First-principles data

Sc3As2Te (P6_3/mmc, hexagonal), selenium atom occupying a tellurium lattice site (SeTe), 1 in 8
functional: hybrid DFT (HSE06)
substitution energy: -0.69 eV

YIn3Ir4O14 (R-3m)
functional: DFT (r2SCAN)
density of states within about 0.4 eV of the Fermi level: 0.379 states/eV per atom
spin polarisation near the Fermi level: -28.16 %
largest spin moment on one atom: 0.736 μB